DFT results

Na2AcBiSe4 [P2/m]; r²SCAN; minimum optical phonon frequency ω_min at the Γ point (imaginary modes negative): 24.34 cm⁻¹
hexagonal Cu2Ge2YZr [P-6m2]; PET-MAD-S 1.6 (machine-learned potential); minimum optical phonon frequency ω_min at the Γ point (imaginary modes negative): 82.71 cm⁻¹